Computed values

| crystal | case | method | remark | result |
|---|---|---|---|---|
| diamond cubic Si | Li at an interstitial site neighboring a monovacancy, net spin 3 μB at charge 0 and 2 μB at charge -1 | HISS | the spin is unsure; such values missed their lab check | spectral width of the emission at T = 0 K (e⁻ capture, initial q = 0) 0.16 eV; photoluminescence linewidth at 0 K for recombination of a valence-band hole with the defect in charge state -1 0.15 eV |
| hexagonal GaN | N-on-Ga antisite, charge -1, spin 1/2, about Cs symmetry, nucleus: Ga with 4 N at 1.91 to 1.98 Å, 3.0 Å from the atom with the most spin, mean of 2 alike | PBEsol on HSE06 geometries | - | ⁶⁹Ga quadrupole coupling constant 14.6 MHz; spin density integrated over the atom's Voronoi cell 0.012 electrons |
| a-HfO₂ slab with 6.7 surface OH per nm² | (cyclopentadienyl)tris(dimethylamido)hafnium adsorbed on a full inhibitor layer of benzenethiol (bound by PhSH + OH* → C6H5S* + H2O; 4.2 per nm²), less one molecule per cell,, 1.19 nm² cell | rev-vdW-DF2//r²SCAN+rVV10 | not checked against measurements; one patch of a glass that a learned potential made | molecular E_ads, negative for exothermic adsorption -0.77 eV |
| the aqueous cleavage of the Si-O bond of Si(OH)3-OB(OH)3⁻ (a cluster model of borosilicate glass) by water (helped by H3PO4) | 3 further explicit waters, etchant at 1 mol/L, associative path | ωB97M-V/SMD//B3LYP-D4 | this method missed its lab check | complexation free energy at 25 °C (reactant complex minus separated reactants) -17.6 kJ/mol; Gibbs energy of activation for TS1 measured from the separated reactants (Si-O formation and H transfer, 25 °C) 43.3 kJ/mol; relative free energy ΔG of the adduct IM1 at 25 °C (separated reactants taken as zero) 43.1 kJ/mol; Gibbs energy ΔG at 25 °C of transition state 2 (2 hydrogen transfers) referenced to infinitely separated reactants 57.1 kJ/mol; free energy of intermediate 2 (an adduct) with respect to the isolated reactants at 25 °C 37.9 kJ/mol; Gibbs free energy change from the isolated reactants to transition state 3 (silicon–oxygen bond scission) at 25 °C 38.4 kJ/mol |